Simulation summary

We ran DFT-PBEsol on cubic Sr2Pt (Fm-3m) and found that its net magnetic moment μ is 0.0 μ_B/atom.
When CsGeIO6 (P312) is calculated with DFT-r2SCAN, the net magnetic moment μ is 0.0 μ_B/atom.
When trigonal Pd2In3 (P-3m1) is calculated with r2SCAN+rVV10, the net magnetic moment μ is 0.0 μ_B/atom.
We ran DFT-HSE06 on monoclinic Cu2Ga2Se3S (C2) and found that its net magnetic moment μ is 0.0 μ_B/atom.